Computed values

At the r2SCAN+rVV10 level, the reaction [C4H9O3P]H* + Ru(EtCp)(dmpd) → [C4H9O3P]Ru(EtCp)* + Hdmpd (Ru(EtCp)(dmpd) = (2,4-dimethylpentadienyl)(ethylcyclopentadienyl)ruthenium) at a full inhibitor layer of butylphosphonic acid (bound by BuPO3H2 + OH* → PC4H10O3* + H2O; 0.7 per nm²) on methyl-functionalized amorphous SiO2 (model of SiOCH) with 2.8 Si-CH3/nm² and 1.4 OH/nm² (A = 1.45 nm² per cell) (remark: one patch of a glass that a learned potential made; the slab may have a lower form) shows a reacting H···C separation at the transition state of 1.56 angstrom, a reacting Ru···O separation at the transition state of 2.19 angstrom, a reacting O···H separation at the transition state of 1.30 angstrom, a shortest of 5 reacting Ru–C distances in the TS geometry of 2.09 angstrom and a reacting Ru-C distance at the transition state, longest of 5 of 4.01 angstrom.